Calculated properties

[r2SCAN+SOC] Al2ScLa (P4/mmm, No. 123): volume per atom = 23.3 Å³ per atom
[PET-OMat-S (machine-learned potential)] NiPt4Fe4 (I4/mmm, No. 139): volume per atom = 13.7 Å³ per atom
[PET-OMAD-S (machine-learned potential)] Hf2CuYN4 (Cmcm, No. 63): volume per atom = 11.7 Å³ per atom
[PET-OMAD-S (machine-learned potential)] Ga2InZnBa (Imm2, No. 44): volume per atom = 23.0 Å³ per atom
[GGA-PBEsol] Ag4C4N4Te3S (Pm, No. 6): volume per atom = 24.0 Å³ per atom
[r²SCAN] TiSnS2Te2 (Imm2, No. 44): volume per atom = 28.2 Å³ per atom
[GGA-PBEsol] SnPd3NiAg (R3m, No. 160): volume per atom = 15.8 Å³ per atom
[r2SCAN+D3(BJ)] ZnPd5 (P-62m, No. 189): volume per atom = 14.4 Å³ per atom